Computed values

- orthorhombic Ta3N5 (tantalum(V) nitride) [#63], Pb substitutional on Ta (PbTa), Wyckoff position 8f, coordinated by 6 N at 2.09 Å on average: DD-RSH-CAM (remark: spin-orbit coupling matters here, and is left out; a charge may not be stable; this method missed its lab check) transition level above valence band (-1/-3) 2.25 eV, transition level below conduction band (-1/-3) 0.06 eV
- an extra Nb atom in hydrogenated amorphous silicon nitride (SiN:H) with 20% H, mean over cells' lowest sites: HSE06 on r2SCAN geometries (remark: not checked against measurements; the glass is a bond-switching model; the guest binds to a flaw of the glass in some cells) transition level above valence band (+4/+3) 0.33 eV, transition level above valence band (+3/+2) 1.28 eV
- rhombohedral perovskite LAO, Sb substitutional on Al (SbAl), μ_tot(q = +2) = 0 μB, μ_tot(q = +1) = 1 μB: hybrid DFT (HSE06) (remark: one charge is never the lowest (negative U)) transition level above valence band (+2/+1) 4.91 eV, transition level below conduction band (+2/+1) 0.56 eV
- tetragonal ordered Ga0.5Al0.5Sb [#115], C at an interstitial site (C_i), ordered phase of the alloy: r2SCAN+rVV10 with HSE06 band edges (remark: a lower state may be missing; spin-orbit coupling matters here, and is left out; a charge may not be stable) transition level above valence band (0/-1) 0.90 eV, transition level below conduction band (0/-1) 0.19 eV
- monoclinic hafnia, Ti-Mg pair (TiHf–MgHf), total magnetic moment 0 μB for q = 0 and 1 μB for q = -1, metastable configuration at q = -1: HISS (remark: one charge is never the lowest (negative U); this method missed its lab check) transition level above valence band (0/-1) 3.90 eV, transition level below conduction band (0/-1) 2.67 eV
- α-calcium fluoride, Se substitutional on F (SeF): r2SCAN with HSE06 band edges (remark: an unsure finite-size correction; a charge may not be stable; the host's gap may be too narrow; this method missed its lab check) transition level above valence band (+3/+2) 2.84 eV, transition level below conduction band (+3/+2) 6.60 eV
- InGaZnO4 [P2/m], Sn on In's site next to a vacancy of Zn, with its cations ordered, on the In site with 6 O neighbours at a mean 2.19 Å, net spin 1 μB at charge 0 and 0 μB at charge -1: DD-r2SCAN (remark: one charge is never the lowest (negative U)) transition level above valence band (0/-1) 1.54 eV, transition level below conduction band (0/-1) 2.55 eV
- hafnon (hafnium orthosilicate), Ni at an interstitial site (Ni_i): hybrid DFT (HSE06) (remark: a lower state may be missing; less sure for a partly filled d or f shell; the carriers may be the host's own; a charge may not be stable; the host's gap may be too narrow; this method missed its lab check) transition level above valence band (-2/-4) 6.85 eV, transition level below conduction band (-2/-4) 0.40 eV
- monoclinic arsenic selenide [#14], Li substitutional on As (LiAs), 4e Wyckoff site, 3 Se neighbours, mean distance 2.42 Å: DD-RSH-CAM transition level above valence band (+2/0) 0.61 eV, transition level below conduction band (+2/0) 1.55 eV, transition level above valence band (0/-2) 1.29 eV, transition level below conduction band (0/-2) 0.87 eV
- yttrium aluminum garnet (Y3Al5O12), Cr substitutional on Al (CrAl), Wyckoff 16a site, 6-fold coordinated by O, mean neighbour distance 1.92 Å: hybrid DFT (HSE06) (remark: less sure for a partly filled d or f shell; the carriers may be the host's own; a charge may not be stable; the host's gap may be too narrow; this method missed its lab check) transition level above valence band (0/-1) 5.75 eV, transition level below conduction band (0/-1) 0.53 eV
- alpha-quartz silicon dioxide, F-Ge pair (F_i–Ge_Si), ground-state structure at each charge state q: hybrid DFT (HSE06) (remark: not checked against measurements) transition level above valence band (0/-1) 1.73 eV, pressure coefficient of the transition level's height above the valence band (0/-1) 71 meV/GPa, pressure coefficient of the transition level's depth below the conduction band (0/-1) 34 meV/GPa
- c-silicon, Ni-S pair (Ni_i–S_Si), ground-state structure at each charge state q: hybrid DFT (HSE06) transition level above valence band (+1/0) 0.51 eV, pressure coefficient of the transition level's height above the valence band (+1/0) -24 meV/GPa, pressure coefficient of the transition level's depth below the conduction band (+1/0) 6 meV/GPa
- an extra Mo atom in amorphous GeSe, mean over cells' lowest sites: DD-PBE0 on r2SCAN geometries (remark: not checked against measurements; a learned potential made the glass; an electronic state is unsure) transition level above valence band (+3/+2) 0.18 eV, transition level above valence band (+2/+1) 0.47 eV, transition level above valence band (+1/0) 0.61 eV
- β-gallium(III) oxide [#12], Zn-Fe pair (ZnGa–FeGa), ground-state structure at each charge state q: DFT (r2SCAN) (remark: the spin is unsure; not checked against measurements) transition level above valence band (+1/0) 0.57 eV, pressure coefficient of the transition level's height above the valence band (+1/0) 18 meV/GPa, pressure coefficient of the transition level's depth below the conduction band (+1/0) 27 meV/GPa
- orthorhombic Si2CN4 (silicon carbodiimide nitride) [#41], Mo at an interstitial site (Mo_i): hybrid DFT (HSE06) (remark: a lower state may be missing; less sure for a partly filled d or f shell; the carriers may be the host's own; a charge may not be stable; the host's gap may be too narrow; this method missed its lab check) transition level above valence band (-1/-2) 5.02 eV, transition level below conduction band (-1/-2) 0.76 eV
- C [Fd-3m], B on C's site next to O on C's site, in its lowest form at each charge: DFT (r2SCAN) transition level above valence band (+1/0) 0.78 eV, pressure coefficient of the transition level's height above the valence band (+1/0) 6 meV/GPa, pressure coefficient of the transition level's depth below the conduction band (+1/0) 0 meV/GPa
- cubic ordered In0.25Al0.75P [#215], O substitutional on P (OP), ordered phase of the alloy: hybrid DFT (HSE06) (remark: the host's gap may be too narrow; this method missed its lab check) transition level above valence band (+1/-1) 1.47 eV, transition level below conduction band (+1/-1) 0.93 eV
- ordered Hf0.5Zr0.5O2 [#7], vacancy-Sc pair (VO–ScHf), on the O sublattice with 2 Hf and 1 Zr neighbours, average bond length 2.11 Å, total magnetization 1 μB for q = +2 and 0 μB for q = +1: hybrid DFT (HSE06) (remark: the host itself traps this carrier about as well) transition level above valence band (+2/+1) 0.43 eV, transition level below conduction band (+2/+1) 5.19 eV
- ZnTe [F-43m], K on Zn's site: r2SCAN+rVV10 with HSE06 band edges + a polaron self-interaction correction (remark: spin-orbit coupling matters here, and is left out; may be too deep; a charge may not be stable; this method missed its lab check) transition level above valence band (0/-1) 0.54 eV, transition level below conduction band (0/-1) 1.78 eV
- S-site Mg in free-standing 2H-MoS2 single layer: r2SCAN+rVV10 (remark: such values missed their lab check) transition level above valence band (+2/+1) -0.57 eV, transition level below conduction band (+2/+1) 2.34 eV, transition level relative to the vacuum level (+2/+1) -6.73 eV, transition level above valence band (+1/0) 0.44 eV, transition level below conduction band (+1/0) 1.32 eV, transition level relative to the vacuum level (+1/0) -5.72 eV
- rock-salt PbSe [Fm-3m], interstitial Mo: DD-RSH-CAM (remark: a lower state may be missing; spin-orbit coupling matters here, and is left out; less sure for a partly filled d or f shell; this method missed its lab check) transition level above valence band (+3/+2) 0.33 eV, transition level below conduction band (+3/+2) 0.21 eV
- 2H-aluminum nitride, Li-Ge pair (LiAl–GeAl), ground-state structure at each charge state q: hybrid DFT (HSE06) (remark: not checked against measurements) transition level above valence band (0/-1) 1.35 eV, pressure coefficient of the transition level's height above the valence band (0/-1) -2 meV/GPa, pressure coefficient of the transition level's depth below the conduction band (0/-1) 45 meV/GPa
- low-density a-SiO2 with one extra Ni atom, ground-state site in each structural model, averaged over models: HSE06 on r2SCAN geometries (remark: not checked against measurements; the glass is a bond-switching model) transition level above valence band (+2/+1) 2.07 eV, transition level above valence band (+1/0) 5.14 eV, transition level above valence band (0/-1) 5.80 eV
- monoclinic ordered In0.125Al0.875N [#8], Re substitutional on Al (ReAl), ordered alloy, Wyckoff position 4b, coordinated by 4 N at an average distance of 1.90 Å: hybrid DFT (HSE06) (remark: spin-orbit coupling matters here, and is left out; less sure for a partly filled d or f shell; the host's gap may be too narrow) transition level above valence band (0/-1) 3.90 eV, transition level below conduction band (0/-1) 0.64 eV
- added rhodium atom in amorphous SiO2 of normal density made by bond switching, ground-state site in each structural model, averaged over models: r2SCAN+rVV10 on r2SCAN geometries (remark: not checked against measurements; the glass is a bond-switching model) transition level above valence band (+2/+1) 0.80 eV, transition level above valence band (+1/0) 3.37 eV, transition level above valence band (0/-1) 4.66 eV
- bixbyite In2O3 [Ia-3], Ca on In's site, on the In site with 6 O neighbours at a mean 2.18 Å, net spin 1 μB at charge 0 and 0 μB at charge -1: hybrid DFT (HSE06) (remark: the same atoms are lower as another defect) transition level above valence band (0/-1) 0.62 eV, transition level below conduction band (0/-1) 1.99 eV
- orthorhombic Si2N2O (disilicon dinitride oxide) [#36], B-Al pair (BSi–AlSi), ground-state structure at each charge state q: DFT (r2SCAN) (remark: its two charges lie on unlike sites or axes; not checked against measurements) transition level above valence band (0/-1) 0.47 eV, pressure coefficient of the transition level's height above the valence band (0/-1) 13 meV/GPa, pressure coefficient of the transition level's depth below the conduction band (0/-1) 53 meV/GPa
- MgZnO2 [Pmc21], Cu on Zn's site, an ordered alloy: G0W0 from r2SCAN + r2SCAN relaxation energies (remark: less sure for a partly filled d or f shell; the host's gap may be too narrow; a doubtful quasiparticle; not converged with the cell's size; not checked against measurements) transition level above valence band (0/-1) 4.65 eV
- 4H-SiC [P63mc], Mg on Si's site next to P on C's site, in its lowest form at each charge: hybrid DFT (HSE06) (remark: not checked against measurements) transition level above valence band (0/-1) 0.92 eV, pressure coefficient of the transition level's height above the valence band (0/-1) 3 meV/GPa, pressure coefficient of the transition level's depth below the conduction band (0/-1) -1 meV/GPa
- 2H-MoTe2 [P63/mmc], Sc on Mo's site: hybrid DFT (HSE06) (remark: less sure for a partly filled d or f shell; a charge may not be stable; not checked against measurements) transition level above valence band (-2/-3) 1.21 eV, transition level below conduction band (-2/-3) 0.00 eV
- zircon (ZrSiO4), La substitutional on Zr (LaZr), μ_tot(q = +1) = 2 μB, μ_tot(q = 0) = 1 μB: DD-r2SCAN transition level above valence band (+1/0) 0.76 eV, transition level below conduction band (+1/0) 6.92 eV
- wurtzite GaN [P63mc], Mg on Ga's site next to Zn on Ga's site, in its lowest form at each charge: DD-r2SCAN (remark: its two charges lie on unlike sites or axes; not checked against measurements) transition level above valence band (0/-1) 0.47 eV, pressure coefficient of the transition level's height above the valence band (0/-1) 1 meV/GPa, pressure coefficient of the transition level's depth below the conduction band (0/-1) 36 meV/GPa